Calculated properties

r²SCAN+rVV10 run on fluorite-type NiSi₂(110) on a tetragonal Ba₂HfS₄(001) substrate (remark: this method failed a lab check: work of separation) finished: work of separation W_sep = 0.581 J/m^2
r²SCAN+rVV10 run on cubic NaF(100) on a hexagonal MoSe₂(0001) substrate finished: work of separation W_sep = 0.245 J/m^2, shortest nearest-neighbor distance across the interface = 3.15 Å, interface dipole (ID) = -0.112 eV
r²SCAN+rVV10 run on rhombohedral Ga₂O₃(011̄2) on a cubic LiBr(110) substrate finished: work of separation W_sep = 0.737 J/m^2, shortest nearest-neighbor distance across the interface = 1.85 Å, interface dipole (ID) = -0.0185 eV
r²SCAN+rVV10 run on Fm-3m PbS(100) on Pnnm RuSb2(101) finished: work of separation W_sep = 0.864 J/m^2, shortest nearest-neighbor distance across the interface = 2.46 Å, interface dipole (ID) = -0.791 eV
r²SCAN+rVV10 run on hexagonal CdSe(101̄0) on a tetragonal GeO₂(100) substrate finished: work of separation W_sep = 0.338 J/m^2, shortest nearest-neighbor distance across the interface = 2.99 Å, interface dipole (ID) = -0.707 eV
r²SCAN+rVV10 run on γ′-Cu₃Al(001) on a hexagonal WC(101̄0) substrate, fit 4 finished: work of separation W_sep = 3.24 J/m^2, shortest nearest-neighbor distance across the interface = 1.98 Å, contact potential difference (CPD) = -0.686 eV
r²SCAN+rVV10 run on tetragonal MoO₂(100) on a cubic SiC₂N₄(111) substrate (remark: this method failed a lab check: work of separation) finished: work of separation W_sep = 1.08 J/m^2
r²SCAN+rVV10 run on cubic NaBr(100) on a tetragonal SnO₂(110) substrate finished: work of separation W_sep = 0.610 J/m^2, shortest nearest-neighbor distance across the interface = 2.27 Å, interface dipole (ID) = -1.66 eV
r²SCAN+rVV10 run on monoclinic SrBi₂O₄(100) on a rhombohedral NdAlO₃(112̄0) substrate finished: work of separation W_sep = 0.457 J/m^2, shortest nearest-neighbor distance across the interface = 2.49 Å, interface dipole (ID) = -0.998 eV
r²SCAN+rVV10 run on cubic PtSn₂(111) on an orthorhombic VB(001) substrate finished: work of separation W_sep = 2.35 J/m^2, shortest nearest-neighbor distance across the interface = 2.29 Å, contact potential difference (CPD) = 0.265 eV
r²SCAN+rVV10 run on P63/mmc Na3As(0001) on F-43m InP(111)B finished: work of separation W_sep = 1.11 J/m^2, shortest nearest-neighbor distance across the interface = 2.55 Å, interface dipole (ID) = -1.64 eV
r²SCAN+rVV10 run on CaFe2O4-type SrY₂O₄(100) on a hexagonal MoTe₂(0001) substrate finished: work of separation W_sep = 0.367 J/m^2, shortest nearest-neighbor distance across the interface = 3.38 Å, interface dipole (ID) = -0.389 eV
r²SCAN+rVV10 run on cubic AuZn(110) on a cubic CaO(100) substrate (remark: this method failed a lab check: work of separation) finished: work of separation W_sep = 0.795 J/m^2
r²SCAN+rVV10 run on hexagonal Co(0001) on a hexagonal TlInS₂(0001) substrate (remark: this method failed a lab check: work of separation) finished: work of separation W_sep = 0.766 J/m^2
r²SCAN+rVV10 run on Pnma Ir3Si4(100) on Fm-3m Au(111) finished: work of separation W_sep = 2.40 J/m^2, shortest nearest-neighbor distance across the interface = 2.39 Å, contact potential difference (CPD) = -0.542 eV
r²SCAN+rVV10 run on cubic LaMg(110) on a rhombohedral GeTe(112̄0) substrate (remark: this method failed a lab check: work of separation) finished: work of separation W_sep = 2.70 J/m^2
r²SCAN+rVV10 run on L12 NbRh₃(100) on a fcc Cu(100) substrate, fit 2 finished: work of separation W_sep = 3.72 J/m^2, shortest nearest-neighbor distance across the interface = 2.46 Å, contact potential difference (CPD) = 0.423 eV
r²SCAN+rVV10 run on cubic AuZn(100) on a tetragonal Ca₄Sb₂O(001) substrate (remark: this method failed a lab check: work of separation) finished: work of separation W_sep = 1.32 J/m^2
r²SCAN+rVV10 run on α-Pt₂Si(112) on a tetragonal Fe₂B(101) substrate finished: work of separation W_sep = 3.43 J/m^2, shortest nearest-neighbor distance across the interface = 2.17 Å, contact potential difference (CPD) = 1.05 eV
r²SCAN+rVV10 run on orthorhombic PtSi(011) on a trigonal BaZnO₂(101̄0) substrate (remark: this method failed a lab check: work of separation) finished: work of separation W_sep = 2.58 J/m^2
r²SCAN+rVV10 run on hexagonal Hf₅Al₃N(0001) on a fcc Au(111) substrate finished: work of separation W_sep = 3.67 J/m^2, shortest nearest-neighbor distance across the interface = 2.53 Å, contact potential difference (CPD) = -2.10 eV
r²SCAN+rVV10 run on Cu(001)/TaN-terminated ε-TaN-type TaN(112̄1) interface finished: work of separation W_sep = 2.59 J/m^2, work of adhesion (capped at twice the metal surface energy) = 2.59 J/m^2, contact angle = 73.5 degrees, vertical distance across the interface = 1.96 Å
r²SCAN+rVV10 run on rhombohedral NiCl₂(0001) on a rhombohedral Ba₃Nb₂O₈(0001) substrate finished: work of separation W_sep = 0.265 J/m^2, shortest nearest-neighbor distance across the interface = 3.53 Å, interface dipole (ID) = 0.587 eV
r²SCAN+rVV10 run on hexagonal Ta₅N₆(0001) on a cubic LaSe(100) substrate finished: work of separation W_sep = 1.60 J/m^2, shortest nearest-neighbor distance across the interface = 2.53 Å, contact potential difference (CPD) = 1.67 eV
r²SCAN+rVV10 run on orthorhombic CaTiO₃(001) on an orthorhombic LaGaO₃(001) substrate finished: work of separation W_sep = 3.00 J/m^2, shortest nearest-neighbor distance across the interface = 1.96 Å, interface dipole (ID) = -0.336 eV
r²SCAN+rVV10 run on cuprite Cu₂O(110) on a cubic FeSi(110) substrate finished: work of separation W_sep = 2.58 J/m^2, shortest nearest-neighbor distance across the interface = 1.72 Å, interface dipole (ID) = -1.14 eV
r²SCAN+rVV10 run on cubic VN(100) on a tetragonal Bi₂OS₂(001) substrate (remark: this method failed a lab check: work of separation) finished: work of separation W_sep = 0.893 J/m^2
r²SCAN+rVV10 run on orthorhombic Ca₃SiO(001) on a cubic Ge(110) substrate, fit 2 finished: work of separation W_sep = 1.83 J/m^2, shortest nearest-neighbor distance across the interface = 2.27 Å, interface dipole (ID) = -2.35 eV
r²SCAN+rVV10 run on In(101)/SrO-terminated SrTiO₃(001) interface (remark: this method failed a lab check: a work of adhesion's change between two substrates) finished: work of separation W_sep = 0.650 J/m^2, work of adhesion (capped at twice the metal surface energy) = 0.652 J/m^2, contact angle = 74.8 degrees
r²SCAN+rVV10 run on cubic ScF₃(110) on a tetragonal CuGaSe₂(110) substrate finished: work of separation W_sep = 0.848 J/m^2, shortest nearest-neighbor distance across the interface = 1.98 Å, interface dipole (ID) = 0.569 eV
r²SCAN+rVV10 run on trigonal PtSe₂(0001) on a tetragonal Mo₅Si₃(110) substrate finished: work of separation W_sep = 1.63 J/m^2, shortest nearest-neighbor distance across the interface = 2.42 Å, contact potential difference (CPD) = 0.388 eV
r²SCAN+rVV10 run on perovskite GdGaO₃(001) on a tetragonal CuInS₂(110) substrate finished: work of separation W_sep = 1.30 J/m^2, shortest nearest-neighbor distance across the interface = 2.17 Å, interface dipole (ID) = -0.789 eV